{"formula": "Xe", "sg": "P63/mmc", "xc": "rVV10", "calculated energy gap [eV]": 5.73, "measured": "Xe (solid): band gap 9.28 eV (ionization to conduction band bottom)"}